[r²SCAN] Ta₂Ti₃C₅ in R-3m, neutral missing C atom (next to 6 Ti), 40-atom cell, from the pure elements: defect formation energy = 1.10 eV
[r2SCAN+rVV10] CoAl₂ in P4/mmm, neutral missing Co atom, 24-atom cell: density of states within about 0.4 eV of the Fermi level = 0.415 states/eV per atom
[SOGGA] ZrMnGe, thin film exposing the (001) face, about 14 Å thick (on the ordered crystal's own axes), with Hf for the outermost Zr: density of states within about 0.2 eV of the Fermi level = 0.964 states/eV per atom, largest spin moment on one atom = 0.000 μB
[N12-SX] LiUN₂ in I4₁/amd: net moment = 0.25 μB/atom
[r²SCAN] Pb₂SnSeTe₂ (11-20) surface in P3m1, 11.1 Å film: electron affinity = 3.88 eV
[GGA-PBEsol] Sc₇BCl₁₂ in R-3, substitutional Mg on the Sc site (next to 6 Cl), 1 in 14: density of states within about 0.4 eV of the Fermi level = 0.382 states/eV per atom
[r2SCAN+SOC] Ta2W2S3Se5 in P3m1, neutral Se vacancy (site 1 of 5), 48-atom cell: density of states within about 0.4 eV of the Fermi level = 0.345 states/eV per atom
[r2SCAN+SOC] Mg2Sc2Ag3 in R-3m, (0001) surface, 14.2 Å film: surface energy = 0.83 J/m2
[GGA-PBEsol] dugganite-type Pb₃Mn₃P₂TeO₁₄, substitutional N on the P site, 1 in 4 (remark: not the ground state): net spin moment of the cell = 30 μB, largest spin moment on one atom = 4.052 μB
[HSE] YPo in Fm-3m, (001) surface, 9.4 Å film: calculated band gap = 0.00 eV
[r²SCAN] HfNb6MoN8 in Pmm2, Ta substituting for Nb (site 3 of 6), 1 in 12: substitution energy = 0.09 eV
[MACE-MPA-0 (machine-learned potential)] Zr₃CoBi (001) surface in P2₁/m, 13.9 Å film: surface energy = 1.06 J/m2
[optB86b-vdW] TiPdSi in Pnma, substitutional Mn on the Ti site, 25% Mn: net spin moment of the cell = 3.066 μB, largest spin moment on one atom = 3.216 μB
[HISS] Ti2N in P-31m, (10-10) surface, 11.8 Å film (remark: doubtful: it includes the strain energy of another functional's geometry): surface energy = 2.37 J/m2
[LAK] In₆N₄PAs in P3m1, substitutional C on the N site (site 3 of 4), 1 in 12 (remark: doubtful): net spin moment of the cell = 0.125 μB, largest spin moment on one atom = 0.054 μB
[BLYP] γ-nickel orthosilicate, substitutional Pt on the Ni site, 1 in 8 (remark: doubtful: it includes the strain energy of another functional's geometry): substitution energy = 3.30 eV
[r²SCAN] NbNiAs (100) surface in Pnma, 6.2 Å film: density of states within about 0.2 eV of the Fermi level = 0.694 states/eV per atom
[RPA@r2SCAN] 2H-barium nickelate: energy of formation = -1.88 eV/atom
[GGA-PBEsol] IrAlO4 in I41md, neutral Ir vacancy, 48-atom cell: density of states within about 0.4 eV of the Fermi level = 0.486 states/eV per atom
[GGA-PBEsol] distrontium cuprate in Immm: density of states within about 0.4 eV of the Fermi level = 0.135 states/eV per atom, shear modulus (Hill average) = 59.59 GPa, Young's modulus (Hill average) = 150.9 GPa, Poisson's ratio (Hill average) = 0.266, longitudinal speed of sound in a polycrystal = 5.780 km/s, transverse speed of sound in a polycrystal = 3.263 km/s
[r²SCAN] YHfGe in P4/nmm, substitutional Zr on the Hf site, 1 in 8: substitution energy = -0.19 eV
[revTPSS] MnNiSn4 in I422: net moment = 0.45 μB/atom
[r2SCAN+rVV10] TiCr₂ in Fd-3m, substitutional Y on the Ti site, 1 in 8: density of states within about 0.4 eV of the Fermi level = 0.727 states/eV per atom
[r2SCAN-L] Pd₅BiSe₂ in I4/mmm, nanosheet, 2 layers: work function = 4.70 eV
[HSE12] La4CuZn in P4/mmm: density of states within about 0.2 eV of the Fermi level = 0.620 states/eV per atom
[r²SCAN] Ti₂CrCoPt₂Al₂ in P-4m2, substitutional Cu on the Pt site (site 1 of 2), 1 in 8 (remark: doubtful): substitution energy = 2.50 eV
[HSE] RbNaHg2Br6 in R-3, (11-20) surface, 3.6 Å film (remark: doubtful: the cells may differ in a second way, such as a distortion that only some of them made, so their differences needn't come from the stated change): calculated band gap = 4.09 eV
[RS-DDH] CdZn₅S₄Se₂ in Pm, substitutional Bi on the Se site (site 1 of 2), 1 in 4 (remark: doubtful): net spin moment of the cell = 0.500 μB, largest spin moment on one atom = 0.168 μB
[PBEsol+DMFT] Nb₃Mn₈Si in P3m1, neutral missing Nb atom (next to 12 Mn, 3 Nb and 1 Si), 36-atom cell: largest lasting moment of a d shell in the paramagnet = 1.437 μB, largest instantaneous moment of a d shell = 2.471 μB
[LDA] RbScTl₂I₆ in R3, substitutional Pb on the Tl site (site 1 of 2), 1 in 6: largest spin moment on one atom = 0.470 μB
[revTPSS] orthorhombic CsAgCl₂ (001) surface, 11.1 Å film: electron affinity = 2.52 eV
[HSE] ZrNiCuAl in F-43m, (110) surface, 4.3 Å film (remark: doubtful: it includes the strain energy of another functional's geometry): surface energy = 1.80 J/m2